Calculations on the (10-10) surface of Fr2HCl in R-3m (8.2 Å film) with GAM yield a calculated smallest valence-to-conduction band gap at the same k-point of 1.752 eV. Calculations on a (001)-oriented surface of WYN3 in Cmcm (film thickness 6.0 Å) with PBEsol yield a calculated smallest valence-to-conduction band gap at the same k-point of 2.657 eV. Experiment gives bulk In2S3 (β, I41/amd) a smallest direct gap of 2.0 eV (300 K, optical). With HSEsol, we obtain for a sheet of In2S3 in Cmc21 (1 layer) a calculated smallest valence-to-conduction band gap at the same k-point of 2.832 eV. With HISS, we obtain for a sheet of Sb3AsSe6 in P21/m (2 layers) a calculated smallest valence-to-conduction band gap at the same k-point of 1.081 eV. Calculations on an atomically thin sheet of BiSbS3 in C2/m (1 monolayer) with HSE06+D3 yield a calculated smallest valence-to-conduction band gap at the same k-point of 2.086 eV. Calculations on the (001) surface of FrAlPo2 in C2/c (12.3 Å film) with r2SCAN yield a calculated smallest valence-to-conduction band gap at the same k-point of 2.034 eV. Calculations on BiSrO2Br in P21/m with r2SCAN+D3(BJ)-ATM yield a calculated smallest valence-to-conduction band gap at the same k-point of 4.332 eV. With HSE06, we obtain for the (11-20) surface of Si4CGe3 in P3m1 (7.4 Å film) a calculated smallest valence-to-conduction band gap at the same k-point of 1.101 eV. With r2SCAN, we obtain for a (11-20)-oriented surface of Ga5N2P2Sb in R3m (film thickness 7.3 Å) a calculated smallest valence-to-conduction band gap at the same k-point of 0.344 eV. With HSEsol, we obtain for a (001)-oriented surface of YbCsI3 in Pnma (film thickness 8.3 Å) (remark: 4f levels left out) a calculated smallest valence-to-conduction band gap at the same k-point of 4.717 eV. With HSE06, we obtain for a film, in (110) orientation, of BiTl5Te4 (thickness ≈ 9 Å, indices referred to the ordered cell, Ag substituted for the outermost Tl) a calculated smallest valence-to-conduction band gap at the same k-point of 1.482 eV. Calculations on LaBaNO in Pca21 with HSE06 yield a calculated smallest valence-to-conduction band gap at the same k-point of 2.110 eV. Calculations on the (001) surface of NaSO4 in P-1 (5.8 Å film) with r2SCAN+D3(BJ) yield a calculated smallest valence-to-conduction band gap at the same k-point of 4.670 eV. With HSE06, we obtain for the (110) surface of Al2PAs in I-42d (3.9 Å film) a calculated smallest valence-to-conduction band gap at the same k-point of 2.952 eV. With PBEsol, we obtain for a (010)-oriented surface of ordered In0.8Ga0.2P0.8As0.2 in Imm2 (film thickness 6.2 Å) a calculated smallest valence-to-conduction band gap at the same k-point of 0.776 eV. With rSCAN, we obtain for the (001) surface of KHgSe in C2/m (21.7 Å film) a calculated smallest valence-to-conduction band gap at the same k-point of 1.119 eV. With HSE06+D3, we obtain for a sheet of Mo2S2SeTe in Cm (1 layer) a calculated smallest valence-to-conduction band gap at the same k-point of 1.949 eV. With HSE12s, we obtain for a (111)-oriented surface of PtTl2Cl6 in Fm-3m (film thickness 11.2 Å) a calculated smallest valence-to-conduction band gap at the same k-point of 3.265 eV. Calculations on a sheet of Te2Se in R3m (1 layer) with HSE06+D3(BJ) yield a calculated smallest valence-to-conduction band gap at the same k-point of 1.479 eV and a hole effective mass mh* harmonically averaged over directions of 0.589 mₑ. Calculations on a (010)-oriented surface of CdLiRbS2 in C2/m (film thickness 6.3 Å) with PBEsol yield a calculated smallest valence-to-conduction band gap at the same k-point of 1.338 eV. With HSE06, we obtain for a (11-20)-oriented surface of InCdAsS in R3m (film thickness 6.3 Å) a calculated smallest valence-to-conduction band gap at the same k-point of 1.920 eV. Calculations on a (100)-oriented surface of TlSe-type In0.5Ga0.5Te (film thickness 12.4 Å) with LDA yield a calculated smallest valence-to-conduction band gap at the same k-point of 0.202 eV. With PBEsol, we obtain for a (100)-oriented surface of HgRb2GeSe4 in I-4 (film thickness 11.6 Å) a calculated smallest valence-to-conduction band gap at the same k-point of 1.364 eV. With HSE06, we obtain for a (001)-oriented surface of InI2 in Pnna (film thickness 11.0 Å) a calculated smallest valence-to-conduction band gap at the same k-point of 3.015 eV.